{"formula": "clean (001) facet of monoclinic WO3", "case": "reaction InMe3 → InMe2* + Me* (dissociative adsorption), 1.08 nm² cell", "xc": "r2SCAN+rVV10", "remark": "the saddle covers only a later part of the step", "Bader charge of the reacting W atom at the transition state [e]": 3.07, "Bader charge of the reacting O atom at the transition state [e]": -0.94, "Bader charge of the reacting In atom at the transition state [e]": 1.43, "Bader charge of the reacting C atom at the transition state [e]": -0.40}